DFT results

H₃O₉P₃Sc₂ (No. 176), (0001) biaxial strain, ε = +1.2% by DFT-LDA -> calculated band gap 4.42 eV